1. Al2Sc in Fd-3m, interstitial O next to a vacancy of Al: RPBE + defect scattering theory (remark: not checked against measurements) residual resistivity per atomic percent in the dilute limit 35.3 μΩ cm per at.%
2. otherwise clean InN(10-10), reaction Ga(C2H5)3(g) + NH2* → NH(Ga(C2H5)2)* + C2H6(g) (exchange with a surface group; the two bonds swap partners) at a surface In atom, a neighbouring N bears H, 1.61 nm² cell: HSE06-D3(BJ)//r2SCAN+rVV10 (remark: not checked against measurements; the surface rearranged as it relaxed) binding energy before reaction (negative if bound) -2.03 eV
3. beta-trisilicon tetranitride in P63/m, No. 176, complex formed by a substitutional C impurity at the Si site and a substitutional Ti impurity at the Si site, charge -3, spin 1/2, about C1 symmetry, nucleus: N with 2 Si at 1.67 Å and 1 Ti at 2.04 Å, 2.04 Å from the atom with the most spin: PBEsol on HSE06 geometries ¹⁴N isotropic hyperfine coupling constant -3.68 MHz, ¹⁴N anisotropic hyperfine constant b (A∥ = a + 2b) -0.52 MHz, quadrupolar coupling constant CQ for nitrogen-14 1.04 MHz, Voronoi spin population of the atom 0.017 electrons
4. Ta-site Be in amorphous Ta50Si20N30, average over sites: r2SCAN (remark: a learned potential made the glass) magnetic moment on Be 0 Bohr magnetons, distance from Be to its nearest neighbor 1.65 Å
5. gas-phase abstraction Si(CH3)3(N(CH3)2) + O → Si(CH2)(CH3)2(N(CH3)2) + OH: ωB97M-V//ωB97X-D3(BJ) ΔH of reaction at 298 K -6.1 kJ mol⁻¹, reaction Gibbs energy ΔrG at 100 °C and 1 bar -17.2 kJ mol⁻¹, reaction Gibbs energy ΔrG at 200 °C and 1 bar -20.3 kJ mol⁻¹, reaction Gibbs energy ΔrG at 300 °C and 1 bar -23.3 kJ mol⁻¹, reaction Gibbs energy ΔrG at 400 °C and 1 bar -26.4 kJ mol⁻¹
6. wurtzite gallium mononitride, complex formed by a substitutional Fe impurity at the Ga site and a N self-interstitial, charge 0, Cs symmetry, local vibrational mode: the 2nd highest of 4, mainly a stretch of Fe-N: r2SCAN harmonic wavenumber 864 cm^-1, localised-mode wavenumber in the harmonic approximation for ¹⁵N rather than ¹⁴N on the defect's N site 843 cm^-1
7. SnO2 (P42/mnm) with V on 4.17% of the Sn sites (1.1×10²¹ cm⁻³), periodic array of neutral dopants, at the undoped r2SCAN lattice, no spin-orbit coupling: HSE06 on r2SCAN geometries (remark: not checked against measurements) lowest maj.-spin V d-level centroid in the CB, E − E_VBM 3.67 eV, lower band edge of the lowest majority-channel V d resonance in the conduction band with respect to the VBM 3.54 eV, top of the lowest majority-spin V d level in the conduction band above the valence band edge 3.80 eV, fractional occupation of the lowest-energy majority-spin V d level in the CB 0.0 %, share on V of the lowest majority-spin V d level in the conduction band 83 %
8. Hf0.5Zr0.5O2 (polar orthorhombic, No. 29) doped with Ba and Ta on 3.12% and 6.25% of the cation sites respectively, fully relaxed (zero stress), one Zr15Hf14Ta2BaO64 SQS realization, single ferroelectric domain, Voigt axes 1 ∥ long lattice vector and 3 ∥ P counted from fluorite: r2SCAN (remark: not checked against measurements) piezoelectric charge coefficient (d33) -1.9 pm/V, piezoelectric charge coefficient (d31) -5.4 pm/V, piezoelectric charge coefficient (d32) -2.1 pm/V, piezoelectric charge coefficient (d15) -3.3 pm/V, piezoelectric charge coefficient (d24) 9.5 pm/V, clamped-film piezoelectric coefficient d33,f along c -4.06 pm/V